amorphous SiO₂ bearing 4.1 OH groups per square nanometer, F atom (bonded to Si of the surface) of adsorbed atomic F, at a coverage of 0.69/nm²; PBEsol ΔSCF on r2SCAN+rVV10 geometries (remark: not checked against measurements; one small patch, and a learned potential made the glass; the surface is metastable, as it has a lower form; a bond of the surface opens); core-level F 1s binding-energy shift (relative to F bonded to H in gaseous HF): -1.40 eV